Computed values

InGaO$_3$ (indium gallium oxide) (Cm, #8)
functional: PBEsol
direction-averaged hole mass m$_h$ (harmonic mean): 1.737 m_0

WMoO6 (P21), -2% biaxial strain in the (001) plane
functional: PBEsol
remark: doubtful
direction-averaged hole mass m$_h$ (harmonic mean): 1.630 m_0

ordered Hf$_{0.5}$Zr$_{0.5}$SiSe$_4$ (C222, #21)
functional: r2SCAN
remark: doubtful
direction-averaged hole mass m$_h$ (harmonic mean): 0.817 m_0

ordered Sn$_{0.5}$Ge$_{0.5}$C$_7$ (P$\bar{4}$m2, #115)
functional: LDA
direction-averaged hole mass m$_h$ (harmonic mean): 0.366 m_0